Calculated properties

Calculations on Pb₂GeO₄ (lead orthogermanate) in P1, No. 1 (on the lattice of SnPb2O4) with r2SCAN+rVV10 yield a lowest optical phonon at the zone centre (negative if imaginary) of 48.22 cm⁻¹.
Calculations on InNb₆V in Pm3̄, No. 200 with SevenNet-0 (machine-learned potential) yield a lowest optical phonon at the zone centre (negative if imaginary) of 79.32 cm⁻¹.
With r²SCAN, we obtain for spinel V₂MnO₄ (on the lattice of ZnV2O4) (remark: doubtful: the run may have ended in a false, metastable or unconverged electronic or spin state) a lowest optical phonon at the zone centre (negative if imaginary) of -1170 cm⁻¹.
Calculations on AsSI in P21/m (on the lattice of AsSBr) with r2SCAN+D3(BJ) yield a lowest optical phonon at the zone centre (negative if imaginary) of 45.76 cm⁻¹.
Calculations on Hf₂Ba₃O₇ in I4/mmm, No. 139 (-1.5% biaxial strain in the (100) plane) with GGA-PBEsol yield a lowest optical phonon at the zone centre (negative if imaginary) of 61.43 cm⁻¹, a mean electronic relative permittivity of 4.591 and a long-wavelength refractive index (mean over directions) of 2.143.
With HSE, we obtain for BaNi3 in R-3m (-2% uniaxial strain along [0001]) a lowest optical phonon at the zone centre (negative if imaginary) of -161.6 cm⁻¹.
With r2SCAN+D3(BJ), we obtain for SnClBr₃ in Cc, No. 9 a lowest optical phonon at the zone centre (negative if imaginary) of 33.40 cm⁻¹.
Calculations on Cs2RbWF6 in Fm-3m with r²SCAN yield a lowest optical phonon at the zone centre (negative if imaginary) of -85.64 cm⁻¹.
With GGA-PBEsol, we obtain for wolframite-type indium orthovanadate a lowest optical phonon at the zone centre (negative if imaginary) of 87.92 cm⁻¹, a mean electronic relative permittivity of 6.922 and a long-wavelength refractive index (mean over directions) of 2.631.
Calculations on CuIr₂Ba in R3m, No. 160 with MACE-MPA-0 (machine-learned potential) yield a lowest optical phonon at the zone centre (negative if imaginary) of 39.16 cm⁻¹.
Calculations on Sc2AgSn in Fm-3m with GGA-PBEsol yield a lowest optical phonon at the zone centre (negative if imaginary) of 85.83 cm⁻¹ and an electrons' mean free path at 300 K of 2.023 nm.
With GGA-PBEsol, we obtain for AuAg₃Se₂ in R32, No. 155 (+1% uniaxial strain along [11-20]) a lowest optical phonon at the zone centre (negative if imaginary) of 55.26 cm⁻¹.
With GGA-PBEsol, we obtain for V₂W in Fd3̄m, No. 227 a lowest optical phonon at the zone centre (negative if imaginary) of 150.7 cm⁻¹.
Calculations on NiAl₃ (nickel trialuminide) in C2/m, No. 12 with HSE (remark: doubtful: it relaxed to a cell whose proportions differ from the given one's by over 8%) yield a lowest optical phonon at the zone centre (negative if imaginary) of 121.2 cm⁻¹.
With PET-OMat-S (machine-learned potential), we obtain for Sr2BiTaO6 in Fm-3m a lowest optical phonon at the zone centre (negative if imaginary) of -194.6 cm⁻¹.
Calculations on Al₄AgMg in C2/m, No. 12 (+2.4% biaxial strain in the (001) plane) with HSE yield a lowest optical phonon at the zone centre (negative if imaginary) of 65.08 cm⁻¹.
With r²SCAN, we obtain for Sn₂Ge₃S₂Se₃ in R3m, No. 160 (at 0.5 GPa) a lowest optical phonon at the zone centre (negative if imaginary) of 35.33 cm⁻¹.
With r2SCAN+D3(BJ), we obtain for NOF (nitrosyl fluoride) in P2₁2₁2₁, No. 19 (at 3 GPa) (remark: doubtful: the cells may differ in a second way, such as a distortion that only some of them made, so their differences needn't come from the stated change) a lowest optical phonon at the zone centre (negative if imaginary) of 60.54 cm⁻¹.
Calculations on GaCu₅ in Cmmm, No. 65 with HSE yield a lowest optical phonon at the zone centre (negative if imaginary) of 128.6 cm⁻¹.
Calculations on V3Mo5 in P4/mmm (at 8 GPa) with PET-OMat-S (machine-learned potential) yield a lowest optical phonon at the zone centre (negative if imaginary) of 69.16 cm⁻¹.
With PET-MAD-S 1.6 (machine-learned potential), we obtain for SnCu₄ in I4/m, No. 87 (+0.8% biaxial strain in the (001) plane) a lowest optical phonon at the zone centre (negative if imaginary) of 96.67 cm⁻¹.
With r²SCAN, we obtain for Zn₂AgTi in Fm3̄m, No. 225 a lowest optical phonon at the zone centre (negative if imaginary) of 147.9 cm⁻¹.
Calculations on PbCu₂STeSe in P2₁, No. 4 with PET-MAD-S 1.6 (machine-learned potential) yield a lowest optical phonon at the zone centre (negative if imaginary) of 20.07 cm⁻¹.
Calculations on TiBe₅ in P6/mmm, No. 191 with LDA yield a lowest optical phonon at the zone centre (negative if imaginary) of 292.9 cm⁻¹.
With r2SCAN+D4, we obtain for cubic gallium(III) nitride (+2.4% biaxial strain in the (110) plane) a lowest optical phonon at the zone centre (negative if imaginary) of 507.1 cm⁻¹, a mean electronic relative permittivity of 5.658 and a long-wavelength refractive index (mean over directions) of 2.379. When unstrained GaN (zincblende, F-43m) is measured, the electronic permittivity is 5.3 (300 K) and the refractive index is 2.5 (at 413 nm).
With r²SCAN, we obtain for ordered Ga₀.₇₅Al₀.₂₅N in R3m, No. 160 (+1.6% uniaxial strain along [11-20]) a lowest optical phonon at the zone centre (negative if imaginary) of 106.4 cm⁻¹.
Calculations on BP in P42/mnm with GGA-PBEsol yield a lowest optical phonon at the zone centre (negative if imaginary) of 85.21 cm⁻¹.
Calculations on MoZr₅ in C2/m, No. 12 with r²SCAN yield a lowest optical phonon at the zone centre (negative if imaginary) of -32.60 cm⁻¹.
Calculations on ZnHg₃SeTe₃ in Pmm2, No. 25 with PET-MAD-S 1.6+D3(BJ) (machine-learned potential) yield a lowest optical phonon at the zone centre (negative if imaginary) of 22.44 cm⁻¹.
With EAM (force field), we obtain for C16 NiZr₂ (+1.5% uniaxial strain along [110]) a lowest optical phonon at the zone centre (negative if imaginary) of 96.81 cm⁻¹.
With PET-OMat-S (machine-learned potential), we obtain for Y2IrAuC in P4/mmm a lowest optical phonon at the zone centre (negative if imaginary) of 33.38 cm⁻¹.
With GGA-PBEsol, we obtain for MoWC in P3̄m1, No. 164 a lowest optical phonon at the zone centre (negative if imaginary) of 78.98 cm⁻¹, a resistivity from phonons at 300 K (in the basal plane) of 16.93 μΩ cm, a resistivity from phonons at 300 K (along c) of 14.56 μΩ cm, an electron-phonon coupling constant λ of 0.466 and an electrons' mean free path at 300 K of 6.046 nm.